{"compound": "tungstenite (WS2)", "space_group": "P63/mmc", "system": "Si_W", "method": "DD-RSH-CAM", "no-phonon line energy for hole trapping by the defect in charge state -2 [eV]": 0.86, "dFC (hole capture, initial charge state -2) [eV]": 0.05, "vertical emission energy for radiative hole capture by the -2 state [eV]": 0.81, "PL FWHM (300 K, hole capture, initial charge -2) [eV]": 0.11}
{"compound": "AlN (aluminum nitride)", "system": "Fe_i, charge state +1, 3 unpaired electrons", "method": "HSE06 (partly with r2SCAN force constants) + T-matrix", "remark": "not checked against measurements; the defect's scattering is probably a little low; a weak resonance can come from the cell's size; leaves out scattering by the defect's spin or reorientation", "resonance frequency for phonon scattering [THz]": 5.0}
{"compound": "the gas-phase dissociative ionization e⁻ + BF3(NH3) → BF2(NH3)⁺ + F + 2 e⁻", "method": "r2SCAN-D4//ωB97X-D3(BJ)", "remark": "not checked against measurements; a structure keeps a stray imaginary mode", "Eth (thermochemical, 0 K) [eV]": 12.69}
{"compound": "Li and Ta co-doped wurtzite GaN (12.5% and 12.5% of cation sites, respectively)", "system": "zero pressure, one Ga36Li6Ta6N48 SQS, single-domain state", "method": "r2SCAN+rVV10", "remark": "not checked against measurements", "C11 [GPa]": 280, "C12 [GPa]": 129, "C13 [GPa]": 91, "C33 [GPa]": 228, "C44 [GPa]": 81}
{"compound": "gas-phase reaction NbCl4(OtBu) → NbCl4 + OtBu", "method": "a collision-limit estimate on PBE0-D3(BJ)", "remark": "not checked against measurements", "log10 of an upper bound on the high-pressure rate constant in s⁻¹ at 200 °C": -16.0, "log10 of an upper bound on the high-pressure rate constant in s⁻¹ at 300 °C": -9.8, "log10 of an upper bound on the high-pressure rate constant in s⁻¹ at 400 °C": -5.5}
{"compound": "a-Si3N4 slab terminated by NH2 (4.3 nm⁻²) and NH (4.3 nm⁻²)", "system": "reaction N-H* + Ru(EtCp)2 → N-Ru(EtCp)* + EtCpH (Ru(EtCp)2 = bis(ethylcyclopentadienyl)ruthenium) at a full inhibitor layer of butylamine (bound by BuNH2 → C4H11N*; 1.7 per nm²), less one molecule per cell,, 1.16 nm² supercell, gas pressure 10 Pa", "method": "transition-state theory on optB88-vdW//r2SCAN+rVV10", "remark": "not checked against measurements; an unconfirmed saddle; its edge-sharing tetrahedra may be unusually reactive; one patch of a glass that a learned potential made; the slab has a lower form; with estimated vibrations", "activation energy of the reaction from the adsorbed state, from the local Arrhenius slope at 250 °C [eV]": 2.48, "log10[k(250 °C)/s⁻¹] for the adsorbed precursor state reacting": -11.0, "log kb (base 10, backward reaction, s⁻¹) at 250 °C": 10.8, "log10 of the reactive sticking probability at 250 °C": -17.7}
{"compound": "Ru(0001), with a quarter layer of O in hcp hollows (2×2)", "system": "N atom (in C4H12N2Si; bonded to 2 C and Si, and to Ru of the surface) of reacted SiH2(NMe2)2 (split into C4H12N2Si (on O and Ru) and 2 × H (on Ru)), coverage 0.99 per nm²", "method": "r2SCAN ΔSCF on r2SCAN+rVV10 geometries", "remark": "not checked against measurements; other products may be lower", "core-level N 1s binding-energy shift (relative to N bonded to 2 C and Si in gaseous SiH2(NMe2)2, after adding the adsorbate-free surface's work function) [eV]": -0.13, "initial-state part of the N 1s shift (relative to N bonded to 2 C and Si in gaseous SiH2(NMe2)2, after adding the adsorbate-free surface's work function) [eV]": 2.57, "final-state (screening) part of the N 1s shift (relative to N bonded to 2 C and Si in gaseous SiH2(NMe2)2, after adding the adsorbate-free surface's work function) [eV]": -2.70}
{"compound": "one Cr atom on free-standing monolayer 1H-TaS2 with one Ta vacancy", "system": "where it lands, in a periodic sheet of 47 atoms", "method": "rev-vdW-DF2", "work function of the atom-bearing side [eV]": 6.10}
{"compound": "Si(111) with a monolayer of H (one on each outermost Si atom)", "system": "etch step (*Si)GeHCl2 + HCl(g) → *SiH + GeHCl3(g) (HCl breaking the last Ge-Si back bond), lateral cell size: 1.15 nm²", "method": "HSE06-D3(BJ)//r2SCAN+rVV10 with a CCSD(T) cluster correction", "remark": "not checked against measurements", "energy change on adsorption of the intact reactant (negative if bound) [eV]": -0.23, "net energy change from isolated reactants to isolated products [eV]": 0.10, "ΔE (separated reactants → adsorbed products) [eV]": -0.25, "desorption energy of the gas-phase product [eV]": 0.35}
{"compound": "amorphous In-Ga-O with In:Ga = 2:1", "system": "In atom (bonded to 5 O; to 6 O without the defect; 2.62 Å from the defect) at an O vacancy holding two H (charge +2; as one H on metal and a hydroxyl; the missing O was bonded to 3 In and 1 Ga; nearest metals In at 2.1 Å, Ga at 2.1 Å, In at 2.4 Å, In at 2.6 Å and In at 3.3 Å)", "method": "DFT-r2SCAN", "remark": "such values missed their lab check, which had only other elements; a learned potential made the glass", "¹¹⁵In C_Q [MHz]": -219, "ηQ": 0.39}
{"compound": "the gas-phase dissociation AlH(NiPr2) → Al(NiPr2) + H", "method": "r2SCAN-D4//ωB97X-D3(BJ)", "remark": "not checked against measurements", "bond dissociation energy at 0 K [eV]": 1.97}
{"compound": "4H-SiC", "system": "P_i, polytype 4H, defect charge +1, defect conc. 1E20/cm3, excl. free-carrier scattering, directional avg.", "method": "r2SCAN + T-matrix and Boltzmann transport", "remark": "this method missed its lab check on dopants that give free carriers; the defect's scattering is probably a little low", "κph at 300 K for a 20 nm phonon-boundary scattering length [W m-1 K-1]": 22.0, "κph at 300 K for a 100 nm phonon-boundary scattering length [W m-1 K-1]": 42.2, "κph at 300 K for a 1000 nm phonon-boundary scattering length [W m-1 K-1]": 71.2}
{"compound": "the gas-phase ligand exchange Ir(acac)(CO)2 + AlH3 → IrH(CO)2 + AlH2(acac)", "system": "acac: acetylacetonate", "method": "PW6B95-D3(BJ)//ωB97X-D3(BJ)", "remark": "not checked against measurements; part of the path wasn't followed, so the barrier may be higher", "TS enthalpy at 298 K relative to separated reactants (singlet pathway, step 2 of 2) [kJ/mol]": -135.4}
{"compound": "Ga-doped layered hexagonal Al0.83Sc0.17N (33.3% of cation sites, layers held flat)", "system": "0 GPa, Al24Ga16Sc8N48 quasirandom supercell, single configuration", "method": "r2SCAN+rVV10", "remark": "not checked against measurements", "total energy difference with respect to the wurtzite phase [meV per formula unit]": 249.2}
{"compound": "P42/nmc tetragonal ZrO2, Lu on 6.25% of cation sites, compensating O vacancies on 1.56% of O sites", "system": "epitaxial constraint: polar phase (111), biaxial strain 0%, orientation of lowest energy for this phase, 1 SQS, Zr30Lu2O63", "method": "DFT-r2SCAN", "remark": "not checked against measurements", "shortest axis of the pseudocubic unit cell [Å]": 5.100, "middle pseudocubic lattice parameter [Å]": 5.108, "longest edge of the pseudocubic cell [Å]": 5.218}
{"compound": "bare Pt(111)", "system": "reaction Ru(tmm)(CO)3 → C7H5O3Ru* + H* (by C-H scission; Ru(tmm)(CO)3 = tricarbonyl(trimethylenemethane)ruthenium) at a full inhibitor layer of ethanol (bound by EtOH → C2H5O* + ½ H2; 4.2 per nm²), less one molecule per cell,, 1.67 nm² cell", "method": "r2SCAN+rVV10", "Bader partial charge on the reacting C atom in the transition-state structure [e]": -0.20, "Bader partial charge on the reacting H atom in the transition-state structure [e]": 0.04}